cubic YNi4Cu in F-43m, cubic was studied in SevenNet-0 (machine-learned potential) (remark: without LO-TO splitting), where its maximum zone-center phonon frequency (no LO-TO splitting) equals 318 1/cm.

tetragonal LaSc2Ga3 in P4/mmm, tetragonal (-1.6% biaxial strain in the (001) plane) was studied in PET-OMAD-S (machine-learned potential) (remark: without LO-TO splitting), where its maximum zone-center phonon frequency (no LO-TO splitting) equals 213 1/cm.